DFT-r2SCAN predicts that VAl3 (space group I4/mmm) (D022 structure, in tension along [001], other stresses relaxed) (remark: run without spin, though a magnetic state lies lower at the highest stress; past the first instability in r2SCAN) has a volume change (at 17.5% tensile strain) of 14.6 %, a volume change (at 20% tensile strain) of 16.9 %, a volume change (at 22.5% tensile strain) of 19.1 %, a volume change (at 25% tensile strain) of 21.4 %, a volume change (at 27.5% tensile strain) of 23.5 % and a volume change (at 30% tensile strain) of 25.7 %. ωB97X-D3(BJ) predicts that an intermediate of the gas-phase ligand exchange NbCp(CO)4 + AlCl3 → NbCl(CO)4 + AlCpCl2 (singlet spin state, old bonds retained alongside the new) has a Al-C distance (bond that the reaction forms) of 2.00 Å and a Al-C Mayer bond order (bond that the reaction forms) of 1.06. DFT-r2SCAN predicts that an interstitial Y atom in fluorinated silicate glass (SiOF) containing 7% F (q = 0, average of the lowest-energy sites of the cells) (remark: the glass is a bond-switching model; charge or spin leaves the guest in some cells) has a Bader charge of Y of 2.23 e and a net spin moment of 1 μB. ωB97M-V/SMD//B3LYP-D4 predicts that the aqueous-phase Ge–Ge cleavage reaction of Ge(GeH3)(OH)2-GeH3 (a cluster model for Ge) with F⁻ (no additional explicit H2O molecules, 1 mol/L etchant, associative route) (remark: this method missed its lab check; with so few waters the barrier may be far off; ωB97M-V's barriers for Ge and SiGe are far above those from measured etch rates) has a gas-phase electronic part of the Gibbs energy barrier at 25 °C of 94.5 kJ/mol, a continuum solvation part of the Gibbs energy barrier at 25 °C of -2.9 kJ/mol, a zero-point part of the Gibbs energy barrier at 25 °C of -17.8 kJ/mol, a thermal enthalpy part of the Gibbs energy barrier at 25 °C of -0.4 kJ/mol and an entropic (-TΔS) part of the Gibbs energy barrier at 25 °C of -1.5 kJ/mol.